TaCu in P63/mmc was studied in DFT-PBE, where its volume equals 16 Å³ per atom.